First-principles data

With derived from AMSET without the carriers' screening of phonons (r²SCAN's bands fitted to HSE06's, with spin-orbit coupling), and from the phonons' Boltzmann equation (r²SCAN), we obtain for Al2GeS (space group I-42d) a peak figure of merit with electrons at 600 K for the lattice scaled from 300 K of 0.121.

With derived from AMSET without the carriers' screening of phonons (r²SCAN's bands fitted to HSE06's, with spin-orbit coupling), and from the phonons' Boltzmann equation (r²SCAN+rVV10), we obtain for Te2O5 (space group P2_1) a peak figure of merit with electrons at 600 K for the lattice scaled from 300 K of 0.0311.